Calculated properties

Formula; Space group; System; Functional; Remark; Result
WN; P63/mmc; -; optB88-vdW; -; D(E) averaged from about 0.4 eV below to about 0.4 eV above E_F 0.351 states/eV per atom
ordered Ta₀.₅Nb₀.₅As₀.₂₅P₀.₇₅; C2; point defect Hf_Nb (site 1 of 2), doped with 25% hafnium; optB86b-vdW; doubtful; D(E) averaged from about 0.4 eV below to about 0.4 eV above E_F 0.315 states/eV per atom
SnGe₅; C2/m; point defect As_Sn, doped with 16.7% arsenic; r2SCAN meta-GGA; -; D(E) averaged from about 0.4 eV below to about 0.4 eV above E_F 0.112 states/eV per atom
SnSi₅; P3̄m1; point defect Vac_Si⁰ (site 2 of 5), cell size N_atoms = 36; vdW-DF-C09; -; D(E) averaged from about 0.4 eV below to about 0.4 eV above E_F 0.185 states/eV per atom
W₂MoN₃; P6̄m2; point defect O_N (next to 6 W), doped at 1 in 12, biaxially strained by +2% in the (0001) plane; r2SCAN meta-GGA; -; D(E) averaged from about 0.4 eV below to about 0.4 eV above E_F 0.492 states/eV per atom
ZrTe2; P-3m1; neutral Te vacancy, 27-atom cell; PBE+D3(BJ); -; D(E) averaged from about 0.4 eV below to about 0.4 eV above E_F 0.434 states/eV per atom
InAlNSb; R3m; Se substituting for N, 14.3% Se; DFT-LDA; -; D(E) averaged from about 0.4 eV below to about 0.4 eV above E_F 0.234 states/eV per atom
Co2Si; Pnma; -; r2SCAN meta-GGA; -; "D(E) averaged from about 0.4 eV below to about 0.4 eV above E_F 0.637 states/eV per atom; spin polarisation in the vicinity of the Fermi level -35.69 %; maximum local spin moment 1.102 Bohr magnetons"
gold; -; -; DFT (PBEsol); -; D(E) averaged from about 0.4 eV below to about 0.4 eV above E_F 0.329 states/eV per atom
SnSiGe2; R3m; -; DFT (PBEsol); -; D(E) averaged from about 0.4 eV below to about 0.4 eV above E_F 0.069 states/eV per atom
C15 SrAl₂; -; point defect Vac_Sr⁰, cell size N_atoms = 48; DFT (PBEsol); doubtful: the average over energy may be far from the value at the Fermi level itself, and can even change the other way; D(E) averaged from about 0.4 eV below to about 0.4 eV above E_F 0.550 states/eV per atom
CoNiSi₂; Pmm2; point defect Vac_Ni⁰, cell size N_atoms = 32; MS2; -; "D(E) averaged from about 0.4 eV below to about 0.4 eV above E_F 0.275 states/eV per atom; spin polarisation in the vicinity of the Fermi level -23.75 %; total spin moment m_s of the cell 3.587 Bohr magnetons; maximum local spin moment 0.513 Bohr magnetons"
PtGa₂; I4/mmm; point defect Zn_Ga, 12.5% Zn doping, -0.8% biaxial strain in the (001) plane; DFT (PBEsol); -; D(E) averaged from about 0.4 eV below to about 0.4 eV above E_F 0.368 states/eV per atom
In2Ga2As3Sb; R3m; Sn substituting for Ga (next to 3 As and 1 Sb), 25% Sn; PBE+D3(BJ); -; D(E) averaged from about 0.4 eV below to about 0.4 eV above E_F 0.142 states/eV per atom
ZrCuSiAs; P4/nmm; neutral Zr vacancy, 32-atom cell; DFT (PBEsol); -; D(E) averaged from about 0.4 eV below to about 0.4 eV above E_F 0.275 states/eV per atom
MgCuAs; P4/nmm; point defect C_As, 1 in every 8 substituted; PBE+D3(BJ); -; D(E) averaged from about 0.4 eV below to about 0.4 eV above E_F 0.155 states/eV per atom
B2 SrCd; -; -; PBE+D3; -; D(E) averaged from about 0.4 eV below to about 0.4 eV above E_F 0.726 states/eV per atom
HfPtSe4; P-3m1; Sb substituting for Se (next to 3 Pt), 25% Sb; DFT-LDA; -; D(E) averaged from about 0.4 eV below to about 0.4 eV above E_F 0.443 states/eV per atom
SnGeSi; P3m1; -; r2SCAN meta-GGA; -; D(E) averaged from about 0.4 eV below to about 0.4 eV above E_F 0.046 states/eV per atom
ordered Hf₀.₅Ti₀.₅Si; P2₁/m; point defect As_Si (next to 4 Hf, 2 Si and 3 Ti), 1 in every 16 substituted; DFT (PBEsol); doubtful: the average over energy may be far from the value at the Fermi level itself, and can even change the other way; D(E) averaged from about 0.4 eV below to about 0.4 eV above E_F 0.376 states/eV per atom
C40 niobium disilicide; -; point defect As_Si, doped with 16.7% arsenic; DFT (PBEsol); -; D(E) averaged from about 0.4 eV below to about 0.4 eV above E_F 0.319 states/eV per atom
niobium dioxide; Fddd; -; r2SCAN meta-GGA; -; D(E) averaged from about 0.4 eV below to about 0.4 eV above E_F 0.234 states/eV per atom
Co₃Pt₂Cu₃; P4̄m2; -; r2SCAN meta-GGA; -; "D(E) averaged from about 0.4 eV below to about 0.4 eV above E_F 0.722 states/eV per atom; spin polarisation in the vicinity of the Fermi level -69.78 %; maximum local spin moment 2.159 Bohr magnetons"
Ir₂Al₉; P2₁/c; -; DFT-LDA; -; D(E) averaged from about 0.4 eV below to about 0.4 eV above E_F 0.226 states/eV per atom
HfZrN2; R-3m; Pb substituting for Zr, 1 in 7; r2SCAN+rVV10; -; D(E) averaged from about 0.4 eV below to about 0.4 eV above E_F 0.268 states/eV per atom
AlCu; R-3m; Ag substituting for Cu, 1 in 16; MS2; -; D(E) averaged from about 0.4 eV below to about 0.4 eV above E_F 0.308 states/eV per atom
Hf2ZrCN2; P3m1; S substituting for C, 1 in 4; DFT (PBE); -; D(E) averaged from about 0.4 eV below to about 0.4 eV above E_F 0.275 states/eV per atom
Mn4CoNiCu2Sb4; I-42m; -; MS2; -; "D(E) averaged from about 0.4 eV below to about 0.4 eV above E_F 0.268 states/eV per atom; spin polarisation in the vicinity of the Fermi level 54.27 %; maximum local spin moment 3.937 Bohr magnetons"
WTi₃Si₃Ge; Pm; point defect Al_Si (next to 4 Ge, 2 Si, 4 Ti and 2 W), doped with 16.7% aluminum; DFT (PBE); -; D(E) averaged from about 0.4 eV below to about 0.4 eV above E_F 0.589 states/eV per atom
RuCuAl4; R-3m; neutral Cu vacancy, 24-atom cell; DFT-LDA; -; D(E) averaged from about 0.4 eV below to about 0.4 eV above E_F 0.392 states/eV per atom
WSiC2; P63mc; neutral W-on-Si antisite, 32-atom cell; DFT (PBEsol); -; D(E) averaged from about 0.4 eV below to about 0.4 eV above E_F 0.402 states/eV per atom
Ta₃NbC₃Si; Immm; -; r2SCAN meta-GGA; -; D(E) averaged from about 0.4 eV below to about 0.4 eV above E_F 0.416 states/eV per atom